Simulation summary

the second transition state in the aqueous cleavage of the Si-Sb bond of SiH2(OH)-SbH2 (a cluster model of antimony-doped silicon) by HF with H3O⁺ (3 further explicit waters, etchant at 1 mol/L, its parts already together, associative path; at this point: Si-Sb breaks and H transfer) was studied in ωB97M-V/SMD//B3LYP-D4, where its Si-Sb WBO (bond to leaving group) equals 0.22, its intrinsic atomic orbital (IAO) charge on the Si center equals 1.36 e and its IAO charge q(Sb) of the leaving atom equals -0.46 e.